Calculated properties

1. •As≡Ga3 dangling bond with an added H, near the interface of HfO2 on GaAs(110), depth 1.1 Å in GaAs, interface 2 = lower (110) GaAs face meeting HfO2: r2SCAN meta-GGA (remark: one site in one model; this method missed its lab check) equilibrium As-H bond length, charge state 0 1.497 angstrom, harmonic As–H stretching wavenumber in charge state 0 2260 1/cm, anharmonic As-H stretch vibration wavenumber, q = 0 2177 1/cm, As-D stretch frequency in the harmonic approximation, charge state 0 1609 1/cm, ν_anh(As-D), charge 0 1567 1/cm
2. bixbyite In2O3, In-site Hg, charge 0, spin 1/2, on the In site with 6 O at a mean 2.19 Å, about C2 symmetry, nucleus: In with 6 O at 2.16 to 2.19 Å, 2.19 Å from the atom with the most spin, mean of 2 alike: PBEsol on HSE06 geometries (remark: the isotropic part lacks core polarization) indium-115 isotropic HFC constant -25.8 MHz, anisotropic ¹¹⁵In hyperfine interaction constant b (A∥ = a + 2b) 1.65 MHz
3. Si(110) with an on-top H monolayer (one per top Si) plus an additional 0.8 HCl per nm², recoil ejection of SiH2 from the surface, recoil group: whole SiH2, direction: outward normal, Si-Si bonds to surface: 2, depth of group's Si below highest atom: 1.36 Å, cell: 1.25 nm², temperature: 0 K: r2SCAN+rVV10 on r2SCAN geometries (remark: the same calculation in r2SCAN missed its lab check on differences between elements' cohesive energies) rigid separation energy of neutral SiH2 from the surface (no atoms relaxed) 5.47 eV
4. gaseous GeH2I2, name: diiodogermane: G0W0@ωB97X-D3(BJ)//ωB97X-D3(BJ) electron binding energy of occupied level 1, numbered downward from the highest with degenerate levels taken together 9.7 eV, electron binding energy of occupied level 2, numbered downward from the highest with degenerate levels taken together 10.1 eV, electron binding energy of occupied level 3, numbered downward from the highest with degenerate levels taken together 10.3 eV, electron binding energy of occupied level 4, numbered downward from the highest with degenerate levels taken together 11.9 eV, electron binding energy of occupied level 5, numbered downward from the highest with degenerate levels taken together 12.4 eV, electron binding energy of occupied level 6, numbered downward from the highest with degenerate levels taken together 13.5 eV
5. amorphous indium gallium oxide with an atomic In:Ga ratio of 1:2, 48 Ga atoms, no defects, quench #6: HSE06 on r2SCAN geometries (remark: such values missed their lab check; a learned potential made the glass) all-site mean magnitude of C_Q (eQV_zz/h) for ⁷¹Ga 19.5 MHz, mean absolute ⁷¹Ga quadrupolar coupling constant C_Q over the 33 sites coordinated by 4 O atoms 20.0 MHz, mean absolute ⁷¹Ga quadrupolar coupling constant C_Q over the 14 sites coordinated by 5 O atoms 17.6 MHz
6. amorphous In-Ga-Zn oxide (In:Ga:Zn = 3:2:1), Ga atom (bonded to 4 O; 3.15 Å from the defect) at interstitial H (charge -1; as H on metal; nearest metals Zn at 1.7 Å, Zn at 1.8 Å, Ga at 3.1 Å, Zn at 3.1 Å and Ga at 3.2 Å): LAK on r2SCAN geometries (remark: such values missed their lab check; a learned potential made the glass; usually not the lowest form at this charge) gallium-71 quadrupolar coupling C_Q 10.5 MHz
7. bare (100) facet of CaO, reaction Ca* + ZrCl4(g) → [1 Zr in Ca's place, with 2 Cl adsorbed]* + CaCl2(g) at a top Ca atom (originally bonded to 5 O), 1.37 nm² slab cell: r2SCAN+rVV10 (remark: not checked against measurements) reaction energy of the conversion -2.26 eV
8. Ni(iPr-amd)2 adsorbed on Al-terminated NiAl(100), iPr-amd: N,N'-diisopropylacetamidinate: detailed balance with unit sticking on rev-vdW-DF2 (remark: this method missed its lab check on binding energies; an adsorbed state has a lower form, perhaps behind a barrier; some starts fell apart, so it may be short-lived) log10 of the rate constant for desorption in s⁻¹ at 200 °C 7.9, log10 of the rate constant for desorption in s⁻¹ at 300 °C 9.9, log10 of the rate constant for desorption in s⁻¹ at 400 °C 11.3